According to r2SCAN+rVV10 shifted to the HSE06 gap, NaMg2InSe4 in I-42m has a refractive index for 589 nm light polarised normal to the c axis of 2.28 and a nc(589 nm) of 2.30.